DFT results

According to B3LYP-D4/C-PCM, transition state 2 of the Si(OSiH$_3$)(OH)$_2$-OSiH$_3$ + HF$_2$⁻ reaction in aqueous solution (Si–O scission, cluster model of SiO$_2$) (2 further explicit waters, etchant at 1 mol/L, associative path; at this point: H transfer) has a Si-O bond distance (bond to the leaving group) of 1.857 Å and a modulus of the imaginary frequency ω$_i$ of 96 1/cm.
At the ωB97X-D3(BJ) level, the transition state for the gas-phase protolysis reaction SiH$_2$(OCH$_3$)$_2$ + H$_2$ → SiH$_3$OCH$_3$ + CH$_3$OH (on the singlet surface) shows an interatomic distance R(Si-O) of the cleaving bond of 1.86 Å, a Mayer bond order (MBO) of the Si–O bond being broken of 0.63, a d(H–H) of the breaking bond of 1.18 Å, a Mayer bond order of the scissile H–H bond of 0.35, a Si···H separation in the nascent bond of 1.76 Å and a Si–H Mayer bond order (forming bond) of 0.58.
According to B3LYP-D4/C-PCM, the first transition state in the aqueous cleavage of the Si-O bond of Si(OSiH3)2(CH3)-OSiH3 (a cluster model of a low-k organosilicate) by water (helped by acetic acid) (3 further explicit waters, etchant at 1 mol/L, associative path; at this point: Si-O forms) has a Si-O bond distance (bond to the leaving group) of 1.707 Å, a modulus of the imaginary frequency ω$_i$ of 64 1/cm, an interatomic distance r(Si-O) for the developing bond of 2.199 Å and an entering group–reaction centre–leaving group angle of 176 °.
At the B3LYP-D4/C-PCM level, the first transition state in the aqueous cleavage of the Si-O bond of Si(CH2CH2CF3)(OH)2-OSiH3 (a cluster model of a low-k film or a silane's monolayer) by OH⁻ (3 further explicit waters, etchant at 1 mol/L, associative path; at this point: Si-O forms) shows a Si-O bond distance (bond to the leaving group) of 1.682 Å, a modulus of the imaginary frequency ω$_i$ of 172 1/cm, an interatomic distance r(Si-O) for the developing bond of 2.396 Å and an entering group–reaction centre–leaving group angle of 175 °.